With transition-state theory on r2SCAN+rVV10, we obtain for the reaction O-H* + (O)2WCl3* → (O)3WCl2* + HCl (later ligand exchange; following O-H* + WCl5 → O-WCl4* + HCl and then O-H* + O-WCl4* → (O)2WCl3* + HCl; the grafted W is bonded to two O of the surface) on amorphous SiO2 with a surface OH concentration of 4.1 per nm² (1.45 nm² cell) (remark: this method missed its lab check on barriers; may be largely strain; one patch of a glass that a learned potential made) a log10 k (k in s⁻¹) at 100 °C of -2.2, a log10 k (k in s⁻¹) at 200 °C of 0.8, a log10 k (k in s⁻¹) at 300 °C of 2.8 and a log10 k (k in s⁻¹) at 400 °C of 4.2.
Calculations on the etch step (*N)3Si(NH2) + HF(g) + NH3(g) → (*N)3SiF + NH3(g) + NH3(g) (HF replacing NH2, with NH3 as the proton's relay) on β-phase Si3N4 (10-10) surface functionalized with NH2 at 4.5 groups/nm² and NH at 4.5 groups/nm² (1.32 nm² cell) with transition-state theory on HSE06-D3(BJ)//r2SCAN+rVV10 (remark: r2SCAN+rVV10 missed its lab check on barriers) yield a log10 of the rate constant of crossing the barrier in s⁻¹ (from an intermediate, 25 °C) of -1.4, a log10 of the rate constant of crossing the barrier in s⁻¹ (from an intermediate, 250 °C) of 5.3 and a log10 of the rate constant of crossing the barrier in s⁻¹ (from an intermediate, 600 °C) of 9.0.
Calculations on the reaction SiH3* → SiH* + H2(g) (elimination from an adsorbed fragment; the group's H leaves with one of its own H atoms) at the two atoms of one dimer (Ge-SiH3 and Ge-H) on otherwise H-covered Ge(001)-2×1 (2.56 nm² cell) with transition-state theory on ωB97M-V//r2SCAN+rVV10 (remark: not checked against measurements) yield a log10 k (k in s⁻¹) at 300 °C of -5.9, a log10 k (k in s⁻¹) at 400 °C of -3.0 and a log10 k (k in s⁻¹) at 500 °C of -0.9.
Calculations on the reaction Si-H* + Si2Cl6 → Si-Cl* + SiH(SiCl3)Cl2 (ligand's swap with surface hydrogen; SiCl3 = trichlorosilyl) on (2×1) dimer reconstruction of silicon (100) bearing one chemisorbed hydrogen atom on each dimer atom (1.18 nm² cell) with transition-state theory on r2SCAN+rVV10 (remark: not checked against measurements) yield a decadic logarithm of the unimolecular rate constant (s⁻¹) for reaction of the adsorbed complex at 300 °C of -0.6 and a decadic logarithm of the unimolecular rate constant (s⁻¹) for reaction of the adsorbed complex at 400 °C of 1.4.
With transition-state theory on r2SCAN+rVV10, we obtain for the reaction CH3* + H* → CH4(g) (recombinative desorption) at the two atoms of one dimer (Ge-CH3 and Ge-H) on otherwise chlorine-terminated Si(001)-2×1 surface (2.36 nm² cell) (remark: this method missed its lab check on barriers) a log₁₀ k at 400 °C (barrier crossing, k in s⁻¹) of -3.7, a log₁₀ k at 600 °C (barrier crossing, k in s⁻¹) of 0.3, a log₁₀ k at 800 °C (barrier crossing, k in s⁻¹) of 2.8 and a log₁₀ k at 1000 °C (barrier crossing, k in s⁻¹) of 4.6.
With transition-state theory on HSE06-D3(BJ)//r2SCAN+rVV10, we obtain for the reaction Pb (adatom) + Si (top layer) → Pb (top layer) + Si (adatom) (an adatom's exchange into the top layer) on clean silicon (001) 2×1 surface under an equibiaxial in-plane strain of −3.0% (2.22 nm² cell) (remark: not checked against measurements; a structure isn't fully relaxed) a log10 k (k in s⁻¹) at 400 °C of 1.3, a log10 k (k in s⁻¹) at 600 °C of 3.9, a log10 k (k in s⁻¹) at 800 °C of 5.6 and a log10 k (k in s⁻¹) at 1000 °C of 6.8.
Calculations on the reaction O-H* + HfCl4 → O-HfCl3* + HCl (first ligand exchange) on GaN(0001), with OH on three in four of the top Ga atoms and H2O on the rest (1.05 nm² cell) with transition-state theory on RPBE//r2SCAN+rVV10 (remark: r2SCAN+rVV10 missed its lab check on barriers; other bonds change too; the polar slab has an unscreened field) yield a log k (base 10, s⁻¹) referenced to the adsorbed state, T = 100 °C of 1.8.
Calculations on the reaction OH* + EtSH → SEt* + H2O (surface group's replacement) on hydroxylated m-HfO2(-111) with 2.3 terminal and 2.3 bridging OH groups per nm² (1.31 nm² cell) with transition-state theory on r2SCAN+rVV10 (remark: not checked against measurements; the barrier may be largely the molecule's release from another site; the products lie above the transition state) yield a log k (base 10, s⁻¹) referenced to the adsorbed state, T = 100 °C of 9.6, a log k (base 10, s⁻¹) referenced to the adsorbed state, T = 200 °C of 10.3, a log k (base 10, s⁻¹) referenced to the adsorbed state, T = 300 °C of 10.8 and a log k (base 10, s⁻¹) referenced to the adsorbed state, T = 400 °C of 11.2.
Calculations on the reaction Cl* + H* → HCl(g) (recombinative desorption) at the two atoms of one dimer (Si-Cl and Si-H) on H-covered silicon (001) surface with 2×1 periodicity, apart from the reaction site, containing one C atom in the nearest like top-layer site not bonded to the reaction site (2.36 nm² cell) with transition-state theory on r2SCAN+rVV10 (remark: this method missed its lab check on barriers; the products lie above the transition state; the saddle may be that of another motion) yield a log10 k (k in s⁻¹) at 400 °C of -6.9, a log10 k (k in s⁻¹) at 600 °C of -2.1, a log10 k (k in s⁻¹) at 800 °C of 0.9 and a log10 k (k in s⁻¹) at 1000 °C of 2.9.
Calculations on the etch step *IrCl2 + *Cl → IrCl3(g) (the Ir is an adatom, and takes Cl from the terrace) on Ir(111) with 5.9×10¹⁴ Cl/cm² on its terrace (1.02 nm² cell) with transition-state theory on RPBE//r2SCAN+rVV10 (remark: not checked against measurements; the products lie above the transition state) yield a log10 k for crossing the barrier at 25 °C (k in s⁻¹) of 9.4, a log10 k for crossing the barrier at 250 °C (k in s⁻¹) of 10.7 and a log10 k for crossing the barrier at 600 °C (k in s⁻¹) of 11.4.
Calculations on the reaction Ru(dmbd)(CO)3 → Ru(dmbd)(CO)2* + CO* (dissociative adsorption; dmbd = 2,3-dimethylbutadiene) on bare Ta(110) (1.23 nm² cell) with transition-state theory on rev-vdW-DF2//r2SCAN+rVV10 (remark: r2SCAN+rVV10 missed its lab check on barriers) yield a log k (base 10, s⁻¹) referenced to the adsorbed state, T = 100 °C of 8.0, a log k (base 10, s⁻¹) referenced to the adsorbed state, T = 200 °C of 9.0, a log k (base 10, s⁻¹) referenced to the adsorbed state, T = 300 °C of 9.7 and a log k (base 10, s⁻¹) referenced to the adsorbed state, T = 400 °C of 10.2.
Calculations on the reaction H* + H* → H2(g) (recombinative desorption) at neighbouring atoms of two dimers in one row (Si-H and Si-H) on otherwise clean Si(001)-(2×1) with one Sn substituent in the nearest equivalent top site unbonded to the site (2.36 nm² cell) with transition-state theory on RPBE//r2SCAN+rVV10 (remark: r2SCAN+rVV10 missed its lab check on barriers; a bare dimer is flat rather than buckled in some state) yield a log10 k (k in s⁻¹) at 400 °C of -0.8, a log10 k (k in s⁻¹) at 600 °C of 2.6, a log10 k (k in s⁻¹) at 800 °C of 4.8 and a log10 k (k in s⁻¹) at 1000 °C of 6.3.
Calculations on the reaction O-ZrCl3* + H2O → O-ZrCl2(OH)* + HCl (co-reactant's ligand exchange; following O-H* + ZrCl4 → O-ZrCl3* + HCl; the grafted Zr is bonded to one O and one OH of the surface) on amorphous InGaZnO4 with 6.9 OH per nm² (1.16 nm² cell) with transition-state theory on HSE06-D3(BJ)//r2SCAN+rVV10 (remark: r2SCAN+rVV10 missed its lab check on barriers; a higher saddle may lie on the way; one patch of a glass that a learned potential made; other bonds change too; the products lie above the transition state; the reference surface relaxed to a lower form) yield a log k (base 10, s⁻¹) referenced to the adsorbed state, T = 400 °C of 5.2.
With transition-state theory on rev-vdW-DF2//r2SCAN+rVV10, we obtain for the ligand transfer O* + Hacac → O-H* + acac*, which hands acac to a top Mo atom (originally bonded to 6 O) on bare (010) surface of α-MoO3 (1.29 nm² cell) (remark: not checked against measurements; the slab may be too thin) a common logarithm of the elementary-step rate constant in s⁻¹ at 150 °C, referenced to the adsorbed state of 0.6, a common logarithm of the elementary-step rate constant in s⁻¹ at 250 °C, referenced to the adsorbed state of 2.8 and a common logarithm of the elementary-step rate constant in s⁻¹ at 350 °C, referenced to the adsorbed state of 4.4.
Calculations on the reaction Ga (adatom) + Si (top layer) → Ga (top layer) + Si (adatom) (an adatom's exchange into the top layer) on clean Si(001)-2x1 (2.36 nm² cell) with transition-state theory on r2SCAN+rVV10 (remark: not checked against measurements; a bare dimer is flat rather than buckled in some state) yield a log10 k (k in s⁻¹) at 400 °C of 2.8, a log10 k (k in s⁻¹) at 600 °C of 5.1, a log10 k (k in s⁻¹) at 800 °C of 6.5 and a log10 k (k in s⁻¹) at 1000 °C of 7.5.
With transition-state theory on rev-vdW-DF2//r2SCAN+rVV10, we obtain for the etch step *CoI + *I → CoI2(g) (the Co is an adatom, and takes I from the terrace) on Co(0001) with 1.2×10¹⁴ I/cm² on its terrace (0.84 nm² cell) (remark: not checked against measurements; the products lie above the transition state) a log10 k for crossing the barrier at 25 °C (k in s⁻¹) of 10.9, a log10 k for crossing the barrier at 250 °C (k in s⁻¹) of 11.4 and a log10 k for crossing the barrier at 600 °C (k in s⁻¹) of 11.7.
With transition-state theory on rev-vdW-DF2//r2SCAN+rVV10, we obtain for the reaction Si2H6(g) → Si2H5* + H* (dissociative adsorption) at the two atoms of one dimer (bare Si and bare Si) on clean 2×1-reconstructed Si(001) surface with one P atom at the nearest like surface site to which the reaction site is not bonded (2.36 nm² cell) (remark: r2SCAN+rVV10 missed its lab check on barriers) a log k (base 10, s⁻¹) referenced to the adsorbed state, T = 800 °C of 10.2 and a log k (base 10, s⁻¹) referenced to the adsorbed state, T = 1000 °C of 10.4.
Calculations on the reaction SiH3CH3(g) → SiH2CH3* + H* (dissociative adsorption; SiH2CH3 goes to the Ge atom and H to the Si atom) at the two atoms of one dimer (bare Si and bare Ge) on clean Si0.75Ge0.25(001)-2×1, strained to the lattice of Si (−1.0%) (2.36 nm² cell) with transition-state theory on r2SCAN+rVV10 (remark: this method missed its lab check on barriers; one random arrangement of the alloy) yield a log k (base 10, s⁻¹) referenced to the adsorbed state, T = 800 °C of 10.4 and a log k (base 10, s⁻¹) referenced to the adsorbed state, T = 1000 °C of 10.8.
With transition-state theory on ωB97M-V//r2SCAN+rVV10, we obtain for the etch step *Al + *OH + HF(g) + HF(g) → *Al-F + HF(g) + H2O(g) (HF turning OH into H2O, with a second HF as the proton's relay) on amorphous Al2O3 with 7.2 OH per nm² (1.11 nm² cell) (remark: not checked against measurements; one patch of a glass that a learned potential made; other bonds change too; the products lie above the transition state; the surface is metastable, as it has a lower form) a common logarithm of the elementary-step rate constant in s⁻¹ at 25 °C, referenced to the adsorbed state of 6.0, a common logarithm of the elementary-step rate constant in s⁻¹ at 250 °C, referenced to the adsorbed state of 8.9 and a common logarithm of the elementary-step rate constant in s⁻¹ at 600 °C, referenced to the adsorbed state of 10.5.
Calculations on the reaction Et* → CH2=CH2* + H* (ligand's decomposition on a metal; following C2H6 → Et* + H) on bare Ru(0001) facet (1.01 nm² cell) with transition-state theory on RPBE//r2SCAN+rVV10 yield a log10 k (k in s⁻¹) at 100 °C of 8.9, a log10 k (k in s⁻¹) at 200 °C of 9.7, a log10 k (k in s⁻¹) at 300 °C of 10.2 and a log10 k (k in s⁻¹) at 400 °C of 10.6.
With transition-state theory on HSE06-D3(BJ)//r2SCAN+rVV10, we obtain for the ligand transfer O* + BF3 → O-BF2* + F*, which hands F to a top In atom (originally bonded to 5 O) on In2O3 (bixbyite), (111) surface, no adsorbates (1.78 nm² cell) (remark: not checked against measurements; the ligand ends on another atom) a common logarithm of the elementary-step rate constant in s⁻¹ at 150 °C, referenced to the adsorbed state of 7.3, a common logarithm of the elementary-step rate constant in s⁻¹ at 250 °C, referenced to the adsorbed state of 8.5 and a common logarithm of the elementary-step rate constant in s⁻¹ at 350 °C, referenced to the adsorbed state of 9.4.
With transition-state theory on r2SCAN+rVV10, we obtain for the reaction Sc (adatom) + Ga (top layer) → Sc (top layer) + Ga (adatom) (an adatom's exchange into the top layer) on GaN(10-10) surface without adsorbates (1.32 nm² cell) (remark: not checked against measurements) a log10 k (k in s⁻¹) at 700 °C of 10.6, a log10 k (k in s⁻¹) at 900 °C of 11.0 and a log10 k (k in s⁻¹) at 1100 °C of 11.2.
With transition-state theory on HSE06-D3(BJ)//r2SCAN+rVV10, we obtain for the reaction C2H5* → H* + C2H4(g) (β-hydride elimination; the group's β H atom goes to a surface As atom that is bonded to its site) at two bonded surface atoms (Ga-C2H5 and bare As) on otherwise bare GaAs(110) (1.35 nm² cell) (remark: not checked against measurements) a log10 k (k in s⁻¹) at 400 °C of 2.3, a log10 k (k in s⁻¹) at 550 °C of 4.2 and a log10 k (k in s⁻¹) at 700 °C of 5.5.
Calculations on the reaction Ge (adatom) + Al (top layer) → Ge (top layer) + Al (adatom) (an adatom's exchange into the top layer) on clean AlN(11-20) (1.07 nm² cell) with transition-state theory on rev-vdW-DF2//r2SCAN+rVV10 (remark: not checked against measurements; a higher saddle may lie on the way) yield a log10 k (k in s⁻¹) at 1100 °C of 3.9, a log10 k (k in s⁻¹) at 1350 °C of 5.4 and a log10 k (k in s⁻¹) at 1600 °C of 6.4.